According to r²SCAN with HSE06 band edges, a vacancy on the S sublattice in Ag2HgGeSeS3 in Cm (site 4b at 0.37 0.28 0.25) (remark: further charges may be stable) has a zero phonon line (hole capture at charge +1) of 0.88 eV, a relaxation energy (hole capture at charge +1) of 0.46 eV, a mean phonon energy (hole capture at charge +1) of 15 meV, a lower bound on the Huang Rhys factor (hole capture at charge +1) of 30.3, a classical barrier to nonradiative capture (hole capture at charge +1) of 0.09 eV and an emission peak if radiative (hole capture at charge +1) of 0.41 eV.